Calculated properties

At the MACE-MPA-0 (machine-learned potential) level, hexagonal AgYAs (P6_3/mmc) shows a softest optical mode frequency at q = 0 (negative if unstable) of -38.34 cm-1.
According to r²SCAN, trigonal Zn3MgS4 (P3m1) has a softest optical mode frequency at q = 0 (negative if unstable) of 53.37 cm-1.
According to rVV10, trigonal Sn3TiS3Se5 (P3m1) (ε_[1-100] = +1.6%, uniaxial) has a softest optical mode frequency at q = 0 (negative if unstable) of 15.33 cm-1.
According to GGA-PBEsol, tetragonal Na2Cs2SeIBr (I4mm) has a softest optical mode frequency at q = 0 (negative if unstable) of 16.23 cm-1, an average high-frequency dielectric constant of 2.908, a n_∞ (orientational average) of 1.705 and a n_e − n_o of -0.004.
At the PET-OMat-S (machine-learned potential) level, CaPd2P2 (P4/mmm) shows a softest optical mode frequency at q = 0 (negative if unstable) of 94.17 cm-1.
According to GGA-PBEsol, Cd4Zn2Se3STe2 (C2) has a softest optical mode frequency at q = 0 (negative if unstable) of 37.79 cm-1.
At the HSE level, rhombohedral Au3RbSi (R3m) shows a softest optical mode frequency at q = 0 (negative if unstable) of 42.97 cm-1.
At the GGA-PBEsol level, orthorhombic Na4Br2IClF4 (Amm2) shows a softest optical mode frequency at q = 0 (negative if unstable) of 34.44 cm-1, an average high-frequency dielectric constant of 2.778 and a n_∞ (orientational average) of 1.667.
At the HSE level, HfZrMoRh (P4mm) (at 6 GPa) shows a softest optical mode frequency at q = 0 (negative if unstable) of 91.30 cm-1.
At the optPBE-vdW level, chalcopyrite ZnSnAs2 (I-42d) shows a softest optical mode frequency at q = 0 (negative if unstable) of 59.15 cm-1.
According to r²SCAN+rVV10, monoclinic SnHfSe4 (C2/m) has a softest optical mode frequency at q = 0 (negative if unstable) of 38.25 cm-1.
At the PBEsol+D3 level, trigonal InAl2As2Bi (P3m1) shows a softest optical mode frequency at q = 0 (negative if unstable) of 31.70 cm-1.
According to HSE, rhombohedral AlGaB3N5 (R3m) (at a pressure of 20 GPa) has a softest optical mode frequency at q = 0 (negative if unstable) of 119.3 cm-1.
At the GGA-PBEsol level, tetragonal MgRa2F6 (I4/mmm) shows a softest optical mode frequency at q = 0 (negative if unstable) of 61.41 cm-1, an average high-frequency dielectric constant of 2.622, a n_∞ (orientational average) of 1.619 and a n_e − n_o of -0.010.
According to PET-OMAD-S (machine-learned potential), AlLaAgIn (F-43m) has a softest optical mode frequency at q = 0 (negative if unstable) of 83.03 cm-1.
At the PBEsol+D3 level, cubic GaZnCa2 (Fm-3m) (constrained to the Ca2AuGa lattice) shows a softest optical mode frequency at q = 0 (negative if unstable) of 92.39 cm-1.
According to HSE, Sr4ZnIn (P4/mmm) (+2.4% uniaxial strain along [001]) has a softest optical mode frequency at q = 0 (negative if unstable) of 32.21 cm-1.
According to PET-OMat-S (machine-learned potential), tetragonal CoIrTiGe (I-4m2) has a softest optical mode frequency at q = 0 (negative if unstable) of 116.5 cm-1.
According to MACE-MPA-0 (machine-learned potential), monoclinic Al3InN2As2 (Cm) (remark: doubtful: it relaxed to a cell whose proportions differ from the given one's by over 8%) has a softest optical mode frequency at q = 0 (negative if unstable) of 31.97 cm-1.
According to GGA-PBEsol, tetragonal SnHgCuNaSe4 (I-4) ((110) in-plane biaxial strain of +1.2%) has a softest optical mode frequency at q = 0 (negative if unstable) of 32.27 cm-1.
According to r²SCAN+D3(BJ), orthorhombic BrF5 (Cmc2_1) has a softest optical mode frequency at q = 0 (negative if unstable) of -33.03 cm-1.
According to GGA-PBEsol, orthorhombic AlLaSe2 (Pmn2_1) has a softest optical mode frequency at q = 0 (negative if unstable) of 70.90 cm-1.
According to r²SCAN, tetragonal SnCaS2 (P4/mmm) (constrained to the CaSnSe2 lattice) has a softest optical mode frequency at q = 0 (negative if unstable) of -125.9 cm-1.
According to GGA-PBEsol, rhombohedral NiSrH6 (R-3m) has a softest optical mode frequency at q = 0 (negative if unstable) of 110.9 cm-1, an average high-frequency dielectric constant of 5.772, a n_∞ (orientational average) of 2.403 and a n_e − n_o of 0.135.